Calculated properties

Calculations on Mg2Ag5In5 (Pmmm) with r2SCAN yield a colour parameter L* of 91, an a* of -1, a yellowness (b*) of 0.00 and a CIELAB chroma C* of 1.

Calculations on Pd6ZnSb (P4/mmm) with r2SCAN yield a colour parameter L* of 83, an a* of 4, a yellowness (b*) of 0.00 and a CIELAB chroma C* of 4.

With r2SCAN, we obtain for orthorhombic CuMg2Zn (Cmcm, orthorhombic) a colour parameter L* of 92, an a* of 0.00, a yellowness (b*) of 0.00 and a CIELAB chroma C* of 0.00.

Calculations on orthorhombic AgPdSc (Cmcm, orthorhombic) with r2SCAN yield a colour parameter L* of 74, an a* of -2, a yellowness (b*) of 1 and a CIELAB chroma C* of 2.